DFT results

Ti4CuGaN2 (titanium copper gallium nitride) (P-6m2), (11-20) facet, 7.4-Å-thick slab by BEEF-vdW => work function φ 3.4 eV
VZr2CN2 (P3m1), Va(N)^0 defect (next to 6 Zr), 24-atom host supercell by rSCAN (remark: doubtful) => spin polarisation of the electronic states near the Fermi level 13.38 %, total spin magnetic moment of the cell 0.160 μ_B, maximum atom-resolved spin moment 1.564 μ_B
intermetallic MnCo4Ga3 (R-3m) by WC (remark: doubtful: the average over energy may be far from the value at the Fermi level itself, and can even change the other way) => spin polarisation of the electronic states near the Fermi level 33.12 %
Sr3AgIn (Cmcm), (001) surface, 8.5 Å film by PBEsol => calculated band-gap energy 0.0 eV